DFT results

At the GGA-PBEsol level, the band of the O-H stretch of hydrogen-bonded OH bonded to Si (the higher in wavenumber of 2 such; one mode per cell) at the reacting site after the step O-H* + SiMe3(OEt) → O-SiMe2(OEt)* + CH4 on α-cristobalite SiO2(101) with 4.9 single silanols per nm² (1.6 nm² cell) (remark: not checked against measurements; the product may have lower forms; rough, from few k-points) shows an IIR per cell (in-plane, x + y) of 460 km/mol.